* magnesium germanium nitride (P3m1), -1.5% strain applied along the [0001] axis: r²SCAN mean atomic volume 11.8 Å^3/atom
* C₂TaV (P4/mmm): PW91 lowest zone-center optical phonon frequency (negative if imaginary) 201.6 cm⁻¹
* NaLiTa2O6 (R32): HSE06@PBE calculated band-gap energy 4.79 eV
* CoSn (Pm3̄m): PBEsol bulk elastic modulus 138 GPa
* ScGa2AlO6 (Cm), -1.5% biaxial strain in the (100) plane: PBE mean atomic volume 10.6 Å^3/atom
* zinc metasilicate (Ibam), initial symmetry C2/c: PBE calculated min. direct gap 3.563 eV
* Pt2Ga3 (P-3m1): PBE DOS near E_F (about ±0.2 eV) 0.232 states/eV per atom, polarization-averaged intraband plasma energy 4.945 eV, basal-plane Drude plasma energy ħω_p 5.401 eV, intraband plasma energy for polarisation parallel to the c axis 3.873 eV, orientationally averaged ρλ figure of merit 18.10 10⁻¹⁶ Ω m², ρλ figure of merit for basal-plane transport 15.51 10⁻¹⁶ Ω m²
* L10 NiPt (P4/mmm): PBEsol (remark: doubtful) bulk elastic modulus 249 GPa
* TaW4C5 (P-6m2), +3% biaxial strain in the (0001) plane: SevenNet-l3i5 (machine-learned potential) mean atomic volume 11.2 Å^3/atom
* HfSe2, sheet: PBE effective mass of electrons 0.33 m₀
* CN₂Nb₂W (P3m1), -0.8% strain applied along the [0001] axis: PBE mean transverse strain ε_trans 0.145 %
* Ca₂SbSn (Amm2), +1.6% isotropic strain within the (010) plane: LDA mean atomic volume 28.6 Å^3/atom